the (010) La3Co2Ga3 surface (space group C2/m) (10.9 Å thick film) was studied in HSE06, where its density of states within about 0.2 eV of the Fermi level equals 0.544 states/eV per atom.
Within rMS-RPBEl, a two-dimensional (2D) nanosheet of GeSeTe (space group P3m1) (N = 4 layers) is found to have a density of states within about 0.2 eV of the Fermi level of 0.562 states/eV per atom.
Within r2SCAN, the (10-10) Hf6PtSe2 surface (space group P-62m) (6.4 Å thick film) is found to have a density of states within about 0.2 eV of the Fermi level of 0.961 states/eV per atom.
IrPt (space group R-3m) was studied in PBEsol, where its density of states within about 0.2 eV of the Fermi level equals 1.247 states/eV per atom and its mean Fermi velocity equals 4.627 10⁵ m/s.
PtSeTe (space group P21/m) was studied in LDA, where its density of states within about 0.2 eV of the Fermi level equals 0.345 states/eV per atom.
the (10-11) NiCu2Sn4 surface (space group R-3m) (10.8 Å thick film) was studied in HSE12s, where its density of states within about 0.2 eV of the Fermi level equals 0.309 states/eV per atom.
MgCeCu2 (space group P6_3/mmc) was studied in r2SCAN, where its density of states within about 0.2 eV of the Fermi level equals 1.467 states/eV per atom.
The (11-20) surface of Mo3Ru5 (space group P-6m2) (4.1 Å film) was studied in r2SCAN, where its density of states within about 0.2 eV of the Fermi level equals 1.083 states/eV per atom.
the (001) Hf2Pt3 surface (space group I4/mmm) (21.8 Å thick film) was studied in r2SCAN, where its density of states within about 0.2 eV of the Fermi level equals 0.618 states/eV per atom.
Within AM05, MAX-phase Ti2GaC is found to have a density of states within about 0.2 eV of the Fermi level of 0.343 states/eV per atom.
Within LDA, the (001) TiPSe surface (space group Immm) (12.0 Å thick film) is found to have a density of states within about 0.2 eV of the Fermi level of 0.465 states/eV per atom.
Within r2SCAN+rVV10, the (100) surface of Mo4Cr3 (space group I4/mmm) (6.0 Å film) is found to have a density of states within about 0.2 eV of the Fermi level of 1.168 states/eV per atom.